DFT results

## hcp aluminum (P6$_3$/mmc)
HSE06 results
remark: doubtful: it includes the strain energy of another functional's geometry
E − E$_{fcc}$: 40.79 meV per atom

## Pd (R-3m)
GFN1-xTB (tight binding) results
E − E$_{fcc}$: 14.04 meV per atom

## platinum (P6$_3$/mmc)
rSCAN results
remark: doubtful: it includes the strain energy of another functional's geometry
E − E$_{fcc}$: 30.64 meV per atom